Formula  Space group  Method  Modulus of rigidity (Hill average) [GPa]  Young's modulus E in the Hill approximation [GPa]  Stiffness matrix element C11 [GPa]  Stiffness matrix element C12 [GPa]  Stiffness matrix element C13 [GPa]  Stiffness matrix element C33 [GPa]
LuFeSi  P4/nmm  MACE-MPA-0 (machine-learned potential)  61.45  160.1  203.7  73.25  115.0  209.2